Simulation summary

Pb$_3$ZnTe$_4$ (P-43m) by mBJ -> conduction-band effective mass 0.30 m_e
C20H17ClN2O4 (P1), at 2 GPa by rVV10 (remark: doubtful) -> orientationally averaged effective hole mass (harmonic average) 2.761 m_e
BaSrHgPb (F-43m) by LDA -> volume 32.7 Å3/atom
Y$_2$MnNi$_4$As$_3$ (P-4m2) by mBEEF (remark: doubtful: it includes the strain energy of another functional's geometry) -> enthalpy of formation -0.84 eV/atom
Sr$_2$Ca$_2$AsBiO (I4mm), -1.5% biaxial strain in the (110) plane by HSE06 -> calculated E$_g$ (direct) 1.557 eV, median energy of optical excitations 4.543 eV
NbV$_2$Sn (Ama2) by r2SCAN -> K$_0$ 168 GPa
monoclinic benzene (C6H6) (P21/c), at 2 GPa by r2SCAN+D3(BJ) -> calculated E$_g$ (direct) 4.411 eV
AgAlSiTe$_4$ (I-4), +2.4% uniaxial strain along [001] by r2SCAN -> volume 31.3 Å3/atom
SrNiSO$_6$ (P312) by r2SCAN -> calculated E$_g$ (direct) 1.545 eV
IrNi$_3$Ag$_6$Al$_2$ (P3m1) by PBEsol -> cell parameter a 4.306 Å, lattice constant c 10.83 Å, volumetric mass density 10.21 g/cm^3, avg. NN distance r$_{NN}$ 2.572 Å
Cs$_2$RbRuF$_6$ (I4/m) by PBEsol -> D(E) averaged from about 0.2 eV below to about 0.2 eV above E$_F$ 0.820 states/eV per atom, spin polarization near E$_F$ -99.98 %, maximum site-projected spin moment 0.613 Bohr magnetons
Hf$_3$Ta$_3$Si$_4$ (Amm2), on the lattice of Ti3Ta3Si4 by BLYP -> D(E) averaged from about 0.2 eV below to about 0.2 eV above E$_F$ 0.297 states/eV per atom
AgYF4 (P4/mmm), on the lattice of AgSbF4 by r2SCAN -> conduction-band effective mass 0.57 m_e
NiCu$_5$Al$_4$ (P3m1) by SevenNet-l3i5 (machine-learned potential) -> enthalpy of formation -0.03 eV/atom
α-oxygen by LDA -> conduction-band effective mass 2.67 m_e
Na$_2$CrF$_6$ (P-3) by PBE+U -> volume 13.9 Å3/atom
Hf$_5$RhRu$_4$ (P4/mmm), -2% biaxial strain in the (001) plane by PET-OMat-S (machine-learned potential) -> volume 16.7 Å3/atom
GdSbO4 (I41/a) by HSE06 (remark: doubtful: it includes the strain energy of another functional's geometry) -> enthalpy of formation -2.35 eV/atom
Cu$_3$AlGa$_2$Te$_6$ (Cm), Cm order with 53% unlike pairs by PET-MAD-S 1.6 (machine-learned potential) -> E − E(P31m ordering) -40.57 meV per atom
Ba$_2$Ca$_4$Si$_3$GeO$_{14}$ (Pm) by MACE-MPA-0 (machine-learned potential) -> min. optical phonon freq. at Γ (imag. as negative) 28.60 cm^-1
CaScS$_2$ (R-3m) by PBEsol -> elastic tensor component C$_{13}$ 55.65 GPa, elastic tensor component C$_{33}$ 142.4 GPa, elastic tensor component C$_{44}$ 72.88 GPa, Voigt-Reuss-Hill Poisson ratio ν$_{VRH}$ 0.224, longitudinal sound velocity v$_l$ (polycrystalline) 7.025 km/s, polycrystalline transverse sound velocity 4.190 km/s
YBiC$_3$N$_6$ (Cm) by PET-OMAD-S (machine-learned potential) -> G$_{Hill}$ 37.86 GPa, modulus of elasticity (Hill average) 100.3 GPa, Voigt-Reuss-Hill Poisson ratio ν$_{VRH}$ 0.325, longitudinal sound velocity v$_l$ (polycrystalline) 5.511 km/s, polycrystalline transverse sound velocity 2.808 km/s, Debye temperature derived from elastic moduli 397.0 K
Fe$_2$Rh$_5$Pd (I4/mmm) by MACE-MPA-0 (machine-learned potential) -> Debye temperature derived from elastic moduli 448.9 K
VTi$_2$NbO$_8$ (Cmm2) by PBEsol -> enthalpy of formation -2.87 eV/atom
RhNi$_2$Cu$_2$Al$_5$ (P4mm), +1% biaxial strain in the (001) plane by r2SCAN+SOC -> volume 12.6 Å3/atom
LiAgC$_2$N$_2$ (R-3m) by PBEsol -> elastic tensor component C$_{13}$ 18.23 GPa, elastic tensor component C$_{33}$ 190.0 GPa, elastic tensor component C$_{44}$ 1.44 GPa, median energy of optical excitations 5.668 eV, Voigt-Reuss-Hill Poisson ratio ν$_{VRH}$ 0.368
Mn$_2$Ge (P6$_3$/mmc), +2.25% biaxial strain in the (0001) plane, other dimensions held by PBEsol -> D(E) averaged from about 0.2 eV below to about 0.2 eV above E$_F$ 0.935 states/eV per atom, spin polarization near E$_F$ -16.11 %, maximum site-projected spin moment 2.382 Bohr magnetons, magnetocrystalline anisotropy K per atom (K > 0 for an easy axis) 0.178 meV per atom, MAE density (easy axis if positive) 2.250 MJ/m³, m$_L$ (most magnetic element) 0.034 Bohr magnetons
Hf4Pd2AgAu5 (I4mm), I4mm order with 40% unlike pairs by r2SCAN -> cell parameter a 4.967 Å, lattice constant c 17.37 Å, volumetric mass density 15.65 g/cm^3, avg. NN distance r$_{NN}$ 2.832 Å
PbMgS2 (Pmmn) by r2SCAN -> orientationally averaged effective hole mass (harmonic average) 0.459 m_e
Rh$_4$CuAl$_5$ (P4/mmm), +2.4% biaxial strain in the (001) plane, other dimensions held by r2SCAN -> elastic strain energy 20.42 meV per atom, direction-averaged in-plane stress σ$_{ip}$ (positive for tension) 9.780 GPa
Ca$_2$NiZn$_2$ (Immm) by LDA -> D(E) averaged from about 0.2 eV below to about 0.2 eV above E$_F$ 0.672 states/eV per atom
TaZrTi2O8 (P422) by SCAN -> D(E) averaged from about 0.4 eV below to about 0.4 eV above E$_F$ 0.259 states/eV per atom, spin polarization near E$_F$ 86.62 %, maximum site-projected spin moment 0.443 Bohr magnetons